Computed values

According to r2SCAN on HSE06 geometries, a Ca–Sn defect pair (Ca_{Hf}–Sn_{Hf}) in monoclinic HfO2 (charge -1, spin 1/2, about C1 symmetry, nucleus: Ca with 7 O at 2.19 to 2.44 Å, part of the defect, 2.44 Å from the atom with the most spin) (remark: this charge is never the stable one) has a calcium-43 NQCC of -4.40 MHz and a N↑ − N↓ in the atom's Voronoi cell of 0.010 electrons. According to DFT (r2SCAN), Pd at the (21-31) twin boundary in hcp Ru (substituting for Ru 1.6 Å from the boundary plane, one solute atom per 0.93 nm²) (remark: this method missed its lab check) has an energy change on moving the solute from a substitutional site in bulk Ru to the segregation site of -0.44 eV. According to HISS, C on Si's site next to a vacancy of O in alpha-quartz SiO2 (space group P3221) (net spin 0 μB at charge 0 and 1 μB at charge -1, in a metastable form at charge 0) (remark: it has rearranged away from the named sites; this method missed its lab check) has a (0/-1) CTL above the VBM of 5.84 eV and a (0/-1) CTL below the CBM of 3.14 eV.